Compound & Symmetry & System & Method & Remark & Result & measured \\
\hline
HfMoZr4N6 & Pm & -1.2% uniaxial strain along [001] & HISS+SOC & - & computed band gap 0.00 eV & - \\
NbAs2 & C2/m & -1.2% biaxial strain in the (001) plane & PET-OMat-S (machine-learned potential) & - & energy relative to the unstrained cell 3.865 meV/atom; mean in-plane stress, positive in tension -2.896 GPa & - \\
In3Al2As3Sb2 & Imm2 & - & DFT (r2SCAN) & - & lattice constant a 4.332 Å; lattice constant b 4.332 Å; lattice constant c 30.55 Å; density 5.021 g/cm³; mean distance to the nearest neighbour 2.612 Å & - \\
LiAuF2 & R-3m & - & SevenNet-0 (machine-learned potential) & - & formation energy -1.81 eV/atom & - \\
Cs3Rb2CuBiSb & R3m & - & revTPSS & doubtful: it includes the strain energy of another functional's geometry & formation energy -0.31 eV/atom & - \\
rock salt GaAs & Fm-3m & on the lattice of GaP & DFT (r2SCAN) & - & bulk modulus 140 GPa & unstrained GaAs (F-43m): bulk modulus 74.8 GPa (single crystal, 300 K, from single-crystal elastic constants) \\
RbBeSb & P6_3/mmc & - & hybrid DFT (HSE06) & - & computed smallest direct gap 1.412 eV; shear modulus (Hill average) 23.65 GPa; Young's modulus (Hill average) 56.98 GPa; elastic constant C11 92.07 GPa; elastic constant C12 22.18 GPa; elastic constant C13 6.79 GPa & - \\
Nb4W2RhCu & R-3m & - & DFT (PBEsol) & - & lowest optical phonon at the zone centre (negative if imaginary) 99.78 cm⁻¹ & - \\
Cd5MgSTe5 & Pmm2 & - & DFT (PBEsol) & - & electron effective mass 0.09 m_e & - \\
YbNi2Ge2 & I4/mmm & +3% uniaxial strain along [001] & r2SCAN+rVV10 & - & volume 15.8 Å³/atom & - \\
AuSb3O6 & P2/m & at 15 GPa & r2SCANh & - & computed band gap 1.23 eV & - \\
SrLi4Ge3 & P4/mmm & - & MS-PBEl & - & volume 21.3 Å³/atom & - \\
Li3TaO4 & Pmn21 & at 2.5 GPa & DFT (r2SCAN) & - & electron effective mass 1.07 m_e & - \\
Mn3Co3Al5Ge & Cmm2 & - & DFT (PBEsol) & - & density of states within about 0.4 eV of the Fermi level 0.512 states/eV per atom; spin polarisation near the Fermi level -16.98 %; largest spin moment on one atom 2.168 μB & - \\
Fe5Al3 & Cmmm & - & BEEF-vdW & doubtful & reflectance at 589 nm 58.59 %; refractive index at 589 nm 2.790; extinction coefficient at 589 nm 3.548; refractive index at 193 nm 1.910; extinction coefficient at 193 nm 1.877 & - \\
Cd4MgHgSe4Te2 & Pmm2 & at 6 GPa & hybrid DFT (HSE06) & - & lattice constant a 4.308 Å; lattice constant b 4.308 Å; lattice constant c 17.89 Å; density 6.229 g/cm³; mean distance to the nearest neighbour 2.591 Å; shortest distance from Cd to its first shell of neighbours 2.582 Å & - \\
GeSe2 & I-42d & - & DFT (PBEsol) & - & computed band gap 1.34 eV & GeSe2 (amorphous, glass): optical gap 2.24 eV (approximate) \\
Ta2Sn3S10 & P-3m1 & - & HSE06+D3(BJ) & doubtful: it includes the strain energy of another functional's geometry & formation energy -0.79 eV/atom & - \\
YbAu3B2 & P6/mmm & - & DFT (PBEsol) & doubtful: two programs disagree under PBEsol & formation energy 0.05 eV/atom & - \\
MnNi3 & P6_3/mmc & - & DFT (PBEsol) & - & formation energy -0.06 eV/atom & - \\
Fe2Ru4InGa & P4/mmm & - & DFT (PBEsol) & - & volume 13.7 Å³/atom & - \\
AlB2-type TiB2 & P6/mmm & +2.25% shear strain between [1-100] and [11-20] & DFT (PBEsol) & - & density of states within about 0.2 eV of the Fermi level 0.129 states/eV per atom; energy relative to the unstrained cell 4.015 meV/atom; shear stress 6.814 GPa & - \\
HgGaSe2 & I4/mcm & - & GAM & - & volume 29.4 Å³/atom & - \\
MnFe4Pd4Ni & P4mm & - & PET-OMat-S (machine-learned potential) & - & formation energy -0.06 eV/atom & - \\